First-principles data

At the r2SCAN+rVV10 level, the band of the O-C stretch of CH3 bonded to O (the 2nd highest in wavenumber of 3 such; one mode per cell) at the reacting site before the step O-Hf(OMe)3* + H2O → O-Hf(OH)(OMe)2* + MeOH (earlier: Hf(OMe)4 monomer binds at O-H and loses OMe as MeOH) on (101)-oriented alpha-cristobalite SiO$_2$ with 4.9 Q3 Si-OH surface sites per nm² (slab model with a cell area of 1.6 nm²) shows an average interatomic distance in the bonds that stretch of 1.415 Å and a bond-projected interatomic force constant in Cartesian coordinates of 21.3 eV/Å².